PET-OMAD run on trigonal Ba2H3I (P-3m1) finished: thermal pressure coefficient at 300 K from a machine-learning potential = 2.39 MPa/K
PET-MAD run on hexagonal NaNbTe2 (P63/mmc) finished: thermal pressure coefficient at 300 K from a machine-learning potential = 1.83 MPa/K
PET-OMAD run on MgAlHf2N4 (I-4m2) finished: thermal pressure coefficient at 300 K from a machine-learning potential = 3.84 MPa/K